First-principles data

Compound	Space group	Theory	B0 [GPa]
FeHfTi2	No. 71	MACE-MPA-0 (machine-learned potential)	139